Simulation summary

Q: What does r2SCAN+rVV10 give for BaMnGeS4 (space group Fdd2)?
A: The mh* (∥ b) is 4.9 m_e and the hole effective mass along c is 15 m_e.